With rev-vdW-DF2, we obtain for Li substituting for Cu in CoCuAl2 (Fm-3m) (1 in 8) (remark: doubtful: it includes the strain energy of another functional's geometry) an energy of substitution of 0.01 eV.
With HSE, we obtain for B substituting for Zn in Zn₃Ga₂Se₆ (R3, No. 146) (1 in 9) (remark: doubtful: it includes the strain energy of another functional's geometry) an energy of substitution of 3.66 eV.
With PET-OMat-S (machine-learned potential), we obtain for a Sn atom occupying a Si lattice site (Sn_Si) (6-fold site) in HfGe2Si3N8 (No. 12) (1 in every 6 substituted) an energy of substitution of 2.94 eV.
With rVV10, we obtain for a Se atom occupying a N lattice site (Se_N) in AgNCO (No. 11) (1 in every 12 substituted) an energy of substitution of 2.77 eV.